| compound | case | method | energy of substitution [eV] |
|---|---|---|---|
| α-SrSiO3 | substitutional Ca on the Sr site (site 2 of 2), substituted fraction x = 1/6 | DFT (r2SCAN) | 0.2 |